Calculated properties

When antipolar orthorhombic (Pbca) ZrO2 with Gd on 3.12% of the cation sites and F on 1.56% of the anion sites (stress-free, one quasi-random Zr31GdO63F cell) is calculated with DFT (LDA) (remark: not checked against measurements), the energy relative to the polar Pca21 phase is -11.9 meV per formula unit.